Calculated properties

Compound  System  Method  Remark  Layer-resolved out-of-plane cation–anion polar shift (cation layer 1) [Å]  Layer-resolved out-of-plane cation–anion polar shift (cation layer 2) [Å]  Layer-resolved out-of-plane cation–anion polar shift (cation layer 3) [Å]  Layer-resolved out-of-plane cation–anion polar shift (cation layer 4) [Å]  Layer-resolved out-of-plane cation–anion polar shift (cation layer 5) [Å]  Layer-resolved out-of-plane cation–anion polar shift (cation layer 6) [Å]
WZ Al₀.₆₇Sc₀.₃₃N(0001) between (0001)-oriented ruthenium plates with no voltage across them  8 cation planes thick, ordered alloy with zigzag chains of the rarer cation, hcp Ru strained to fit the film, abrupt single-domain model, with 1 N added for each outermost cation at its top interface, polarized away from the top interface, planes counted from the interface that the polarization points away from  r2SCAN+rVV10  not checked against measurements  0.40  0.48  0.48  0.47  0.47  0.47
short-circuited capacitor of tetragonal P4mm KNbO₃(001) with Rh-terminated RhAl(001) electrodes  16 cation planes thick, ending in NbO2 below and KO above, CsCl-type RhAl strained to fit the film, abrupt single-domain model, polarized toward the top interface, reached by spontaneous reversal from the opposite polarity, planes counted from the interface that the polarization points away from  r2SCAN+rVV10  not checked against measurements; the electrode is strained by up to 5.6%  0.07  0.12  0.15  0.10  0.15  0.10